First-principles data

Formula, Symmetry, Case, Theory, Result
TaCo2Cu, P4/mmm, "Cu_Co^×, 32-atom supercell", r²SCAN+rVV10, density of states within about 0.4 eV of the Fermi energy 0.489 states/eV per atom
ZrTi4Fe5, P4/mmm, "(110) surface, 8.4 Å film", v2-sregTM, WF 4.50 eV
In4AlPSb4, Imm2, "(010) surface, 11.2 Å film", DFT-HSE06, mean nearest-neighbour (NN) spacing 2.678 Å; height difference between the highest and lowest nuclei in the film 9.465 Å; shortest nearest-neighbor distance 2.547 Å
Mg3Pd12Ga, P4/mmm, "neutral N interstitial, 32-atom cell", DFT-r2SCAN, largest displacement of a host atom 0.116 Å
RbGeF2Cl, P2_1/m, "Te_Cl, 1 out of 6", DFT-PBEsol, substitution energy E_sub 2.74 eV
SrLa5In6, Immm, "(100) face, 8.3-Å-thick slab", DFT-r2SCAN, WF 3.36 eV
RhPt4, R-3m, -, DFT-r2SCAN, density of states within about 0.2 eV of the Fermi energy 1.739 states/eV per atom
Hf2MoPd, Fm-3m, -, PET-MAD-S 1.6 (machine-learned potential), volume 17.9 A^3/atom
Sc3NbPd12, P4/mmm, "Va_Sc^× (site 1 of 2), pure-element reservoirs, 32-atom supercell", DFT-r2SCAN, defect formation energy 5.18 eV
TaCo2, Fd-3m, "In substituting for Co, 1 in 16", DFT-PBEsol, unit-cell edge length a 6.717 Å; mean distance between the dopant and its 6 nearest neighbours 2.469 Å; atomic volume change ΔΩ/Ω_0 3.366 %
TaMo2ReSe8, Pmm2, "neutral Se vacancy (next to 1 Mo and 2 Ta), 24-atom cell", PBEsol+DMFT, largest long-lived d-shell local moment in the paramagnetic state 0.241 Bohr magnetons; largest instantaneous d-electron local moment 1.795 Bohr magnetons
Pd4BiAs3, Imm2, "(010) face, 12.0-Å-thick slab", DFT-r2SCAN, γ_surf 1.01 J m-2